Q: What does r²SCAN give for potassium plumbate (P6₃/mcm) (at 600 K)?
A: The phonon frequency at 50% of cumulative κ_lat (grain size 100 nm) is 58 cm-1 and the phonon frequency at 90% of cumulative κ_lat (grain size 100 nm) is 158 cm-1.

Q: What does r2SCAN+U give for YCr₂MoO₆ (R3)?
A: The spontaneous electric polarisation (Ps) is 82.8 μC/cm2, the upper-bound estimate of the polarization reversal barrier Eb is 202 meV atom⁻¹, the upper limit on the depth of the polar energy well is 202 meV atom⁻¹, the intrinsic coercive field Ec (upper bound) is 53.2 MV/cm and the energy of the nonpolar reference structure relative to the polar phase is 202 meV atom⁻¹.

Task: estimate the r2SCAN + SOC result for ordered Mg₀.₄Hg₀.₂Zn₀.₄Se (I-4m2).
Answer: a-axis electrical conductivity per relaxation time σ/τ of the undoped material at 900 K 0.0014 ×10¹⁸ per Ω m s and σc/τ (undoped, 900 K) 0.00092 ×10¹⁸ per Ω m s

Q: What does r²SCAN give for LaMg₂TaN₄ (Pmn2₁) (at 600 K)?
A: The a-axis lattice thermal conductivity of a single 100 nm grain is 4.0 W/m·K, the b-axis lattice thermal conductivity of a single 100 nm grain is 1.8 W/m·K and the lattice thermal conductivity κL of an individual 100 nm crystallite along the c axis is 2.7 W/m·K.

Task: estimate the r2SCAN+U result for BaMn(SO₄)₂ (R-3) (at 300 K).
Answer: a-axis lattice thermal conductivity of a single 100 nm grain 1.9 W/m·K, b-axis lattice thermal conductivity of a single 100 nm grain 1.9 W/m·K and lattice thermal conductivity κL of an individual 100 nm crystallite along the c axis 1.4 W/m·K

Task: estimate the r²SCAN result for ordered YInSe₀.₅S₁.₅ (P3m1).
Answer: Kurtz–Perry effective second-harmonic generation coefficient dKP 7.24 pm/V, max. d_SHG (all polarizations parallel) 14.4 pm/V and Miller's delta 0.022 pm/V

Q: What does r²SCAN give for beryllium carbide (Fm-3m)?
A: The ⟨ħω_LO⟩ is 118 meV.

Q: What does r2SCAN+U give for KCr₃O₈ (C2/m)?
A: The distance between the nearest chromium and oxygen atoms is 1.60 Å and the distance between the nearest potassium and oxygen atoms is 2.78 Å.